DFT results

Calculations on potassium hexafluoropalladate(IV) (K$_{2}$PdF$_{6}$) (P-3m1, #164) with r²SCAN yield a pressure derivative of the band gap of -2.9 meV/GPa, a calculated hydrostatic deformation potential of the gap (dE_g/dlnV) of 0.09 eV, a calculated a$_{V}$ (lowest direct gap) of 0.08 eV and an incompressibility K of 32.3 GPa.